Formula & Symmetry & Functional & Energy separation between the two highest valence bands [eV] \\
\hline
RbSrYCl₆ & #163 & r²SCAN+rVV10 & 0.00 \\
LaSbO4 & I41/a & r2SCAN & 0.00 \\
Cs₂PS₅ & #2 & r²SCAN+rVV10 & 0.07 \\
ZnBeTe₂ & #122 & r²SCAN+rVV10 & 0.00 \\
AuIn₅S₈ & #216 & r2SCAN & 0.00 \\
Rb₄GaBr₅ & #79 & r²SCAN+rVV10 & 1.19 \\
BaSi₆N₈ & #44 & r2SCAN & 0.43 \\
Hf2N2S & Immm & r2SCAN & 0.40 \\